Simulation summary

Task: estimate the DFT-r2SCAN result for an O atom (bonded to 3 In and 1 Zn; 2.45 Å from the defect) at interstitial H (charge -1; as H on metal; nearest metals Zn at 1.6 Å, Zn at 1.7 Å, In at 3.3 Å, Zn at 3.5 Å and In at 3.6 Å) in amorphous In-Zn oxide (In:Zn = 1:1) (remark: such values missed their lab check; a learned potential made the glass; usually not the lowest form at this charge).
Answer: ¹⁷O quadrupolar coupling constant C_Q 1.39 MHz and η_Q 0.29

Task: estimate the r²SCAN on HSE06 geometries result for Li on Mg's site next to Na on Mg's site in MgO [Fm-3m] (charge -1, spin 1/2, about Cs symmetry, nucleus: Li with 5 O at 1.98 to 2.20 Å, part of the defect, 2.42 Å from the atom with the most spin) (remark: HSE06, which gave the structure, may spread the hole too far).
Answer: ⁷Li isotropic hyperfine coupling constant -3.24 MHz, lithium-7 axial hyperfine parameter (A∥ − a_iso)/2 1.15 MHz, quadrupole coupling constant χ(⁷Li) -0.02 MHz and local spin population from Voronoi analysis -0.001 electrons

Task: estimate the DFT-HSE06 result for a Ga–Sc defect pair (Ga_Hf–Sc_Hf) in hafnium zirconate [Pc] (polar orthorhombic phase, Hf and Zr in alternate (001) planes, charge -1, spin 1/2, about C1 symmetry, nucleus: Hf with 7 O at 2.03 to 2.31 Å, 4.7 Å from the atom with the most spin) (remark: this charge is never the stable one; the isotropic part lacks core polarization).
Answer: ¹⁷⁷Hf principal hyperfine coupling constant (smallest in magnitude) 2.90 MHz, ¹⁷⁷Hf HFC principal value A_ii (second largest in magnitude) 2.92 MHz and ¹⁷⁷Hf principal hyperfine coupling constant (largest in magnitude) 5.41 MHz

Task: estimate the r²SCAN+rVV10 result for the band of the antisymmetric Ga-N stretch of NH bonded to three Ga (mixed with the Ga-O stretch of OH bonded to Ga; 11 modes per cell) on GaN(10-10), with one OH on each top Ga and one H on each top N (1.0 nm² cell).
Answer: ⟨d⟩ of the stretching bonds 1.946 Å and longitudinal Cartesian force constant between the bonded atoms 8.9 eV/Å²

Q: What does DD-r²SCAN give for a N–F defect pair (N_O–F_i) in α-quartz silicon dioxide [P3_221] (overall spin moment 0 μB when the defect charge is 0, 1 μB when it is -1)?
A: The (0/−1) thermodynamic transition level above the valence band edge is 5.97 eV and the (0/−1) thermodynamic transition level below the conduction band edge is 4.61 eV.

Task: estimate the DD-r²SCAN + one-dimensional multiphonon theory with HSE06 coupling result for a Ta dopant on a Ga site in zinc blende gallium(III) phosphide [F-43m] (overall spin moment 2 μB when the defect charge is 0, 1 μB when it is -1) (remark: the spin is unsure; from an extrapolated curve; such values missed their lab check badly, and real capture can be far faster).
Answer: direct NMP electron capture cross section, 300 K, charge state 0 3.7e-15 cm²

Task: estimate the PBEsol + Kubo-Greenwood result for randomly distributed S_Al substitutional defects in cubic nickel monoaluminide [Pm-3m] (mean over directions with stationary atoms, defect-to-lattice-site ratio 11.8:100, or 24% of the aluminum positions) (remark: the lattice partly rebuilt itself on relaxing; not fully relaxed).
Answer: residual (zero-temperature) resistivity 126 μΩ·cm and residual electrical resistivity normalized by defect concentration 11 μΩ cm per % of sites

Q: What does rev-vdW-DF2 give for Th diffusion along the coincidence interface of Ir(111) with two sheets of graphene (supercell with 13:16 surface unit cells, rotation angle 13.9°, in-plane strains in graphene of -0.5% and -0.5%) (remark: the same calculation in r2SCAN missed its lab check; an idealized interface)?
A: The vacancy-mediated migration barrier of substitutional Th on Ir sites along [-101], as an Th–vacancy pair is 2.17 eV, the vacancy-mediated migration barrier of substitutional Th on Ir sites along [1-21], as an Th–vacancy pair is 2.17 eV, the E_m of the Th interstitial/interstitialcy along [-101] is 2.59 eV and the E_m of the Th interstitial/interstitialcy along [1-21] is 2.59 eV.

Q: What does LAK ΔSCF on r²SCAN geometries give for an O atom (neighbours Zn at 1.94 Å (which has 4 O), Zn at 2.06 Å (4 O), Zn at 2.07 Å (4 O), In at 2.19 Å (5 O); 1.76 Å from the defect) at an O vacancy holding one H (charge +1; as H on metal; the missing O was bonded to 2 In and 2 Zn; nearest metals Zn at 1.9 Å, In at 2.0 Å, Zn at 2.3 Å, In at 2.4 Å and Zn at 3.3 Å) in amorphous In-Zn oxide (In:Zn = 1:2) (remark: not checked against measurements; a learned potential made the glass; without the cell's charged background, about 0.2 eV higher per unit of positive charge)?
A: The O 1s core-level shift (CLS) from the mean O binding energy in the pristine film is 0.08 eV.

Q: What does ωB97M-V/SMD//B3LYP-D4 give for the aqueous Si(OH)3-GeH3 + NH2O⁻ reaction (Si–Ge cleavage, SiGe cluster model) (3 additional explicit water molecules, 1 M etchant, associative mechanism) (remark: this method missed its lab check)?
A: The relative Gibbs energy of the post-reaction complex (25 °C, separated reactants as zero) is -108.1 kJ/mol.

Q: What does PBEsol ΔSCF on r²SCAN+rVV10 geometries give for an I atom (in H2ISi; bonded to Si) of reacted SiH2I2 (split into H2ISi (on O) and I (on La)) on hydroxylated h-La2O3(0001) with 10.0 OH nm⁻² (surface concentration Γ = 0.83 nm⁻²) (remark: not checked against measurements; one of several forms of this termination; the surface is metastable, as it has a lower form; other products may be lower; a little less sure, as it converged slowly)?
A: The I 3d5/2 binding energy minus that of I bonded to Si in gaseous SiH2I2 is -2.78 eV.

Task: estimate the DFT-r2SCAN result for zinc and molybdenum co-doped zinc blende GaN, 25 at.% Zn and 8.33 at.% Mo on the cation sublattice (zero external stress, random alloy modelled by one Ga32Zn12Mo4N48 SQS) (remark: not checked against measurements; an electronic state is unsure; a structure has almost no gap, so the k-mesh may be too coarse).
Answer: relative energy with respect to the wurtzite phase -33.7 meV per formula unit

Task: estimate the PBEsol (partly with r²SCAN force constants) + T-matrix and Boltzmann transport result for a C dopant on an O site in corundum-type gallia (spin-1/2 defect with q = -1, phonon-electron scattering omitted, mean over crystal directions) (remark: the same calculation in r2SCAN missed its lab check on dopants that give free carriers; the defect's scattering is probably a little low; leaves out scattering by the defect's spin or reorientation; the change in the bonds probably reaches beyond the atoms calculated).
Answer: defect concentration for a 10% reduction in lattice thermal conductivity at 300 K 2e+20 cm⁻³

Task: estimate the r²SCAN on HSE06 geometries result for N on O's site next to Zr on Hf's site in monoclinic HfO2 [P21/c] (charge 0, spin 1/2, on the O site with 3 Hf at a mean 2.08 Å, about C1 symmetry, nucleus: O with 3 Hf at 2.05 to 2.13 Å, 2.79 Å from the atom with the most spin) (remark: this charge is never the stable one).
Answer: local spin population from Voronoi analysis 0.032 electrons

Task: estimate the DFT-r2SCAN result for an Al–Si defect pair (Al_Y–Si_Y) in cubic yttrium(III) oxide (q = +1, Y sites with Y–O = 2.28 Å (×6) and Y–O = 2.25–2.33 Å (×6), respectively).
Answer: QTAIM charge of a single Y atom 3.0 Å away from the defect centre 2.22 e, QTAIM charge of a single Y atom 3.1 Å away from the defect centre 2.21 e, QTAIM charge of a single O atom 3.5 Å away from the defect centre -1.41 e, QTAIM charge of a single O atom 3.6 Å away from the defect centre -1.53 e, QTAIM charge of a single Y atom 3.6 Å away from the defect centre 2.21 e and QTAIM charge of a single O atom 3.7 Å away from the defect centre -1.58 e

Q: What does RPBE + dilute-defect thermodynamics give for Ta_Al–Al_i complex in tetragonal tantalum trialuminide [I4/mmm] (most stable configuration found, D0_22 phase) (remark: not checked against measurements)?
A: The Arrhenius formation energy at 300 °C at exact stoichiometry is 4.98 eV and the E_f^eff (300 °C, 0.2 at.% excess Ta) is 4.11 eV.

Task: estimate the rev-vdW-DF2 result for CO2 on the (211) surface of iridium precovered with 9.1 oxygen atoms per nm² (A = 1.09 nm²) (remark: the layer has a lower arrangement that the search missed; the search may have missed a lower arrangement of the layer).
Answer: q_Bader(ads) -0.01 e, adsorption-induced work function change -0.05 eV and highest harmonic vibrational frequency of the adsorbate 2342 cm⁻¹

Q: What does ωB97X-D3(BJ) give for the transition state of the gas-phase oxidative addition Ir(hfac)(CO)2 + CH3OH → IrH(CH3O)(hfac)(CO)2 (singlet path; hfac: hexafluoroacetylacetonate)?
A: The distance between the O and H atoms of the bond being broken is 1.38 Å, the Mayer bond order of the breaking O–H bond is 0.35, the bond-forming Ir···O distance is 2.06 Å, the Mayer bond order of the incipient Ir···O bond is 0.53, the bond-forming Ir···H distance is 1.65 Å and the Mayer bond order of the incipient Ir···H bond is 0.61.

Q: What does HSE06 ΔSCF on r²SCAN geometries give for the nearest metal to an H on metal at an O vacancy holding two H (charge +2) in indium gallium oxide (amorphous, 2 In per 1 Ga) (remark: not checked against measurements; a learned potential made the glass; some sites include a lasting rearrangement of the glass)?
A: The dispersion (1 s.d.) of gallium 2p core-level shifts among the 5 such sites occupied by gallium is 0.25 eV.

Task: estimate the rev-vdW-DF2 result for solid Fe(C13H19)2 (C13H19 has SMILES C=C(C)[CH-]C1=CCC2CC1C2(C)C) (molecular solid, space group P21, 2 formula units in the primitive cell).
Answer: volumetric mass density 1.258 g/cm^3 and lattice parameter along the unique axis 11.481 Å

Task: estimate the DFT-r2SCAN result for In_Si at the Si core of the 90° Shockley partial dislocation in cubic carborundum [F-43m] (Burgers vector 1/6⟨112⟩, line along ⟨110⟩, glide plane (111), core structure: glide set, with the double-period reconstruction, one defect per 12.3 Å of line) (remark: this method missed its lab check in Si).
Answer: binding energy to the dislocation (positive = attractive) for a mid-gap Fermi level, charge state +1 at the core and -1 in the bulk 1.09 eV, dislocation binding energy of the defect with charge +1, positive if attractive 2.53 eV, dislocation binding energy of the defect with charge 0, positive if attractive 1.60 eV and dislocation binding energy of the defect with charge -1, positive if attractive 1.21 eV

Task: estimate the DD-PBE0 on HSE06 geometries result for a Bi-vacancy complex (Bi_Ge–V_Ge) in diamond-cubic germanium (at the measured lattice, charge 0, spin 1/2, about Cs symmetry, nucleus: Ge with 4 Ge at 2.45 to 2.46 Å, 4.18 Å from the atom with the most spin, mean of 2 alike) (remark: probably depends on the cell's size; sensitive to the k-mesh).
Answer: local spin population from Voronoi analysis 0.027 electrons

Task: estimate the optB88-vdW//rev-vdW-DF2 result for the NiCl2* + H* → NiCl* + HCl* step on Si-terminated NiSi2(111) bearing a H precoverage of 7.8 atoms per nm² (A = 1.15 nm²) (remark: the same calculation in rev-vdW-DF2 missed its lab check on clean surfaces' barriers; the layer rearranges into a higher form than its reference, and a lower one may exist; it may split as it lands).
Answer: reaction barrier referenced to the separately adsorbed reactants 1.16 eV

Q: What does PBEsol ΔSCF on r²SCAN+rVV10 geometries give for a C atom (in C6H14NSi; bonded to 2 H and C, and to Si of the surface; C-C 1.54 Å, C-surface Si 1.89 Å) of reacted SiH3(NiPr2) (split into C6H14NSi (on N and Si), H (on Si) and 2 × H (on N)) on pristine β-Si3N4(0001) (surface concentration Γ = 0.67 nm⁻²) (remark: not checked against measurements; the surface is metastable, as it has a lower form; other products may be lower)?
A: The C 1s binding energy shift relative to C bonded to 3 H and C in gas-phase SiH3(NiPr2) is -0.90 eV.

Task: estimate the ωB97M-V//r²SCAN+rVV10 result for the reaction PH3(g) → PH2* + H* (dissociative adsorption; PH2 goes to the In atom and H to the As atom) at two bonded surface atoms (bare In and bare As) on bare GaAs(110) surface (surface supercell of 1.35 nm²) (remark: r2SCAN+rVV10 missed its lab check on barriers).
Answer: E_TS − E(separated reactants) 1.03 eV and reverse barrier 1.54 eV

Q: What does ωB97M-V/SMD//B3LYP-D4 give for Ga–O scission by HCl(aq) in a cluster model of In, Ga, Zn or Sn oxide such as IGZO or ITO (Ga(OH)2(H2O)–OZn(OH)(H2O)2) (+3 explicit H2O, 1 M etchant in already associated form, alternative to the lowest route found, entering ligand binds the metal first) (remark: this method missed its lab check; the metal has fewer neighbors than in many solids, so may react far more easily than its film; the metal may hold too few waters; ωB97M-V's barriers on metals are below measured ones; forms with a further bridge, which can be much lower, were left out)?
A: The Δ‡G at 25 °C (greatest increase from the reactants or any preceding local minimum) is 56.8 kJ/mol.

Task: estimate the RPBE ΔSCF on r²SCAN+rVV10 geometries result for a C atom (bonded to H and 2 C; one of 2 alike) of intact adsorbed MgCp2 on bare W(110) (coverage 0.88 per nm²) (remark: not checked against measurements; partly dissociated, with a bond stretched by over 18%).
Answer: core-level C 1s binding-energy shift (relative to C bonded to H, 2 C and Mg in gaseous MgCp2, after adding the adsorbate-free surface's work function) -0.94 eV

Q: What does ωB97M-V/SMD//B3LYP-D4 give for the aqueous InCl2(H2O)-NHIn(OH)2(H2O) + HF2⁻ reaction (In–N cleavage, InN cluster model) (extra explicit waters: 3, etchant: 1 M, path: new group binds to the metal first) (remark: this method missed its lab check; the metal has fewer neighbors than in many solids, so may react far more easily than its film; the metal may hold too few waters; ωB97M-V's barriers on metals are below measured ones; forms with a further bridge, which can be much lower, were left out)?
A: The gas-phase ΔE_el part of the activation Gibbs energy at 25 °C is 22.5 kJ/mol, the implicit solvation contribution to the free energy barrier at 25 °C is 46.4 kJ/mol, the zero-point component ΔE_ZPE of the Gibbs activation energy at 25 °C is -3.4 kJ/mol, the thermal enthalpy component of the free energy barrier at 25 °C is -3.4 kJ/mol and the entropic contribution (−TΔS‡) to the Gibbs free energy of activation at 25 °C is 7.2 kJ/mol.

Q: What does ωB97M-V/SMD//B3LYP-D4 give for the aqueous cleavage of the In-P bond of In(OH)2(H2O)-PH2 (a cluster model of InP) by HF (2 further explicit waters, etchant at 1 mol/L, a path on which the metal first binds the new group) (remark: this method missed its lab check; includes the metal's uptake of water; the metal may hold too few waters)?
A: The ΔE_el(separated reactants → product complex) is -43.9 kJ/mol.

Q: What does binary-encounter-Bethe (BEB) theory on G0W0 levels//ωB97X-D3(BJ) give for gaseous TaF2Cl3 (name: trichlorodifluorotantalum) (remark: not checked against measurements)?
A: The total EI cross section (200 eV) is 12.6 Å², the total EI cross section (500 eV) is 7.64 Å² and the total EI cross section (1000 eV) is 4.69 Å².

Q: What does r²SCAN with HSE06 band edges give for Au on Y's site in YAl3N4 [Cm] (an ordered alloy, with the pure elements as reservoirs) (remark: not checked against measurements)?
A: The formation energy (E_F = E_g/2) is 6.21 eV and the defect charge state q (E_F at midgap) is -1 e.

Task: estimate the LC-ωPBE-D3(BJ)/SMD//B3LYP-D4 result for the aqueous cleavage of the Si-O bond of SiF3-OSO2OH (a cluster model of SiO2 in sulfuric acid) by F⁻ (3 further explicit waters, etchant at 1 mol/L, a second alternative to the lowest path found, associative path) (remark: this method missed its lab check).
Answer: Δ‡G at 25 °C (greatest increase from the reactants or any preceding local minimum) 25.3 kJ/mol